Simulation summary

Task: estimate the LDA result for a neutral zirconium vacancy in ZrSiS [P4/nmm, no. 129] (24-atom cell, from the pure elements).
Answer: defect formation energy 4.85 eV

Q: What does MACE-MPA-0 (machine-learned potential) give for a neutral iron-on-vanadium antisite defect in V2MnFe [P4/mmm, no. 123] (32-atom cell, from the pure elements)?
A: The defect formation energy is 0.69 eV.

Task: estimate the MACE-MPA-0 (machine-learned potential) result for a neutral oxygen interstitial in spinel MgGa2O4 [Fd-3m, no. 227] (28-atom cell, from the pure elements).
Answer: defect formation energy 1.87 eV

Task: estimate the PET-OMat-S (machine-learned potential) result for a neutral tungsten vacancy (site 2 of 2) in NbW2MoSe8 [Pmm2, no. 25] (24-atom cell, from the pure elements) (remark: doubtful: it includes the strain energy of another functional's geometry).
Answer: defect formation energy 4.39 eV

Task: estimate the SevenNet-l3i5 (machine-learned potential) result for a neutral aluminum vacancy in ordered In1.5Al0.5O3 [R3, no. 146] (40-atom cell, from the pure elements).
Answer: defect formation energy 11.72 eV

Q: What does PBEsol give for a neutral oxygen vacancy (next to 2 Ta and 1 Y) in YScTa2O8 [P2, no. 3] (24-atom cell, from the pure elements)?
A: The defect formation energy is 6.03 eV.

Q: What does PW91 give for a neutral Zr-on-Pb antisite in Hf2ZrMoPb2 [C2/m] (36-atom cell, from the pure elements) (remark: doubtful: it includes the strain energy of another functional's geometry)?
A: The defect formation energy is 1.24 eV.

Task: estimate the MACE-MPA-0 (machine-learned potential) result for a neutral tantalum-on-silicon antisite defect (site 3 of 4) in TiTaSi4 [Amm2, no. 38] (30-atom cell, from the pure elements).
Answer: defect formation energy 1.75 eV